Calculated properties

According to r2SCAN+rVV10, the reaction O-SiH2(NHtBu)* + NH2 → O-SiH(NHtBu)* + NH3 (hydrogen abstraction by a radical; following O-H* + SiH2(NHtBu)2 → O-SiH2(NHtBu)* + tBuNH2; the grafted Si is bonded to one O of the surface) on α-cristobalite SiO2(101) with 4.9 single silanols per nm² (1.63 nm² cell) has a position of the slab's highest filled level on the vacuum scale prior to the reaction step of -6.45 eV, a vacuum-aligned lowest empty level of the slab before the surface reaction of -1.18 eV and a change in outward dipole moment per cell from the initial surface to the transition state of -0.23 e Å.